compound & system & functional & remark & closest bonding distance of adsorbate S to surface Ru [Å] \\
\hline
SO$_{2}$ on the 0.25 ML hcp-O (2×2) precovered Ru(0001) surface & coverage 0.99 × 10¹⁴ cm⁻², molecular state & rev-vdW-DF2 & - & 2.30 \\
BuSH adsorbed on bare RuO2(110) & coverage 0.85 × 10¹⁴ cm⁻², molecular state & rev-vdW-DF2 & at best metastable, as a reacted form is lower in r2SCAN+rVV10 & 2.43 \\